{"formula": "amorphous phase of InGaZnO₄ (270 K/ps quench)", "case": "Ga atom (bonded to 4 O at 1.79 to 1.97 Å), pristine, quenched model 7", "xc": "DFT (r2SCAN)", "remark": "such values missed their lab check; a learned potential made the glass; the sign means little, as η is near 1", "⁷¹Ga quadrupole coupling constant (C_Q) [MHz]": -29.4, "electric field gradient asymmetry parameter": 0.90}
{"formula": "amorphous mixed oxide of indium, gallium and zinc in the atomic proportions 1:2:1", "case": "Ga atom (with a share of the trapped electrons; neighbours O at 1.84, 1.86 and 1.99 Å; nearest metal Ga at 2.47 Å; 1.64 Å from the defect) at an O vacancy (charge 0; the missing O was bonded to 3 Ga; nearest metals Ga at 1.6 Å, Ga at 1.6 Å, Ga at 2.4 Å, Ga at 3.2 Å and Zn at 3.4 Å)", "xc": "LAK on r²SCAN geometries", "remark": "such values missed their lab check; a learned potential made the glass", "⁷¹Ga quadrupole coupling constant (C_Q) [MHz]": 23.9, "electric field gradient asymmetry parameter": 0.55}